First-principles data

Formula, Space group, System, experimental value, Theory, Remark, Result
Y₃MnO (yttrium manganese oxide), "P4/mbm, #127", -, -, v2-sregTM, -, total magnetic moment per atom 0.64 μB per atom
Tl₂InBr₄Cl, "I4mm, #107", -, -, LDA, doubtful, hole conductivity effective mass (directional harmonic mean) 1.541 mₑ
defect chalcopyrite CdAl₂Se₄, "I4̄, #82", -0.8% biaxial strain in the (001) plane, -, LDA, -, electron effective mass m* 0.18 mₑ
Cs₂SiH₆, "Fm3̄m, #225", +2% uniaxial strain along [001], -, HSE06, -, calculated band gap 3.35 eV
Sr₂ErPt₄Si₃ (strontium erbium platinum silicide), "P4̄m2, #115", -, -, PBEsol, -, a 4.298 Å; cell parameter along the c axis 10.57 Å; theoretical density 10.26 g/cc; mean nearest-neighbour distance 2.642 Å; shortest center-to-vertex distance in the Si coordination polyhedron 2.389 Å; maximum first-shell bond length around silicon 3.039 Å
Pt-Pd compound Pt₂Pd₃, "I4/mmm, #139", -, -, HSE06, -, volume 14.9 Å3/atom
Ir-Mn compound IrMn, "P4/mmm, #123", -, -, HSE06, -, electronic density of states near the Fermi level (within about 0.4 eV) 0.791 states/eV per atom; maximum site-projected spin moment 3.878 μB
TaTiSe₄ (tantalum titanium selenide), "P2/m, #10", -, -, r²SCAN+D3(BJ), -, volume 22.0 Å3/atom
In₄Al₃N₂P₅, "R3m, #160", -, -, PBEsol, -, volume 20.1 Å3/atom
UV2O6, C2/m, -, -, PBEsol, -, volume 11.6 Å3/atom
CrB₃ (chromium boride), "R3̄m, #166", -, -, r2SCAN, -, volume 7.4 Å3/atom
Pd₆TlSb (palladium thallium antimonide), "P4/mmm, #123", -, -, PET-OMAD-S (machine-learned potential), -, E_form -0.35 eV atom⁻¹
Nb-Pt compound Nb₃Pt₂, "P6₃/mmc, #194", on the lattice of Mo3Pt2, -, r2SCAN, -, electronic density of states near the Fermi level (within about 0.2 eV) 0.731 states/eV per atom
CrFCl₂, "Immm, #71", +2% biaxial strain in the (001) plane, -, vdW-DF-C09, -, maximum site-projected spin moment 2.880 μB; E(ε) − E(0) 7.927 meV atom⁻¹; direction-averaged in-plane stress σip (positive for tension) 3.461 GPa
Np-Co compound NpCo₂, "Fd3̄m, #227", "+2.25% biaxial strain in the (001) plane, other dimensions held", "unstrained NpCo2 (cubic Laves phase (MgCu2 type), Fd-3m): ordered moment = 0.5 μB (for Np, neutron diffraction or Mössbauer)", PBEsol, -, electronic density of states near the Fermi level (within about 0.2 eV) 2.577 states/eV per atom; maximum site-projected spin moment 0.000 μB; E(ε) − E(0) 41.91 meV atom⁻¹; direction-averaged in-plane stress σip (positive for tension) 14.27 GPa
Ta2W3Nb2, R-3m, -, -, SCAN, -, volume 16.6 Å3/atom